Calculated properties

With mBEEF, we obtain for Sb substituting for Sn in SnGeSi2O8 (P2/m) (1 in 4) (remark: doubtful: it includes the strain energy of another functional's geometry) a ΔE_sub of 2.67 eV.
With r²SCAN, we obtain for the ScBiO4(001) surface (P2/c) (10.6 Å film) a theoretical bandgap energy of 1.01 eV.
Calculations on V3Mn2Fe (P4/mmm) with GGA-PBEsol yield an atomic volume of 11.4 A^3/atom.
With GGA-PBEsol, we obtain for the W3GeSi5(110) surface (I4mm) (4.6 Å film) a workfunction of 4.53 eV.